DFT results

1. Al3PSb2 (I-4m2, No. 119), +1% biaxial strain in the (110) plane: DFT-HSE06 computed smallest direct gap 1.415 eV
2. TaNbWC2 (P2/m, No. 10): DFT-HSE06 formation enthalpy -0.50 eV per atom